Calculated properties

crystal; system; functional; remark; result
Al(CH3)ClI_ad → Al(CH3)Cl_ad + I_ad on Al-terminated γ-TiAl (110); -; r²SCAN+rVV10//rev-vdW-DF2; "the same calculation in rev-vdW-DF2 missed its lab check; the slab's lower magnetic state isn't used; the top lies below the separated reactants or products"; "activation barrier from the adsorbed reactant 0.03 eV; energy of the transition state relative to the gas-phase reactant -1.92 eV"
PSG with a cation fraction P/(P + Si) of 1/9 (model Si32P4O74); reaction P-O + H2O → P-OH + H-O of one molecule with one P-O bond, at one 1.58 Å bond picked for a low transition state and for a low product, with the attacked P bonded to 4 O, and the leaving O to 1 P and 1 Si at an angle of 147° to the bond; PBE0-D3(BJ) on r²SCAN+rVV10 geometries; the glass is a bond-switching model; "computed gap of the cell at Γ (before the molecule comes) 7.85 eV; computed gap of the cell at Γ (with the molecule beside it, before it reacts) 7.67 eV; computed gap of the cell at Γ (in the product) 7.91 eV"
clean Ru(0001) surface; "S atom (in CH3O2S; bonded to 2 O and C, and to Ru of the surface) of reacted MeSO3H (split into CH3O2S (on Ru) and OH (on Ru)), coverage = 0.99/nm2"; RPBE ΔSCF on r²SCAN+rVV10 geometries; "not checked against measurements; other products may be lower"; core-level S 2p3/2 binding-energy shift (relative to S bonded to 3 O and C in gaseous MeSO3H, after adding the adsorbate-free surface's work function) -3.52 eV
amorphous La2Si2O7; reaction Si-O + H2O → Si-OH + H-O of one molecule with one Si-O bond, at one 1.62 Å bond picked for a low product, with the attacked Si bonded to 4 O, and the leaving O to 1 Si and 2 La at angles of 100° and 145° to the bond; rev-vdW-DF2 on r²SCAN+rVV10 geometries; "barely checked against measurements; a learned potential made the glass; other bonds change too; probably about 0.2 eV too low, to judge by coupled cluster on molecules; the search is unsure in glasses with a metal; a higher saddle may lie on the way"; transition-state energy (relative to the free gas and the empty glass) 0.67 eV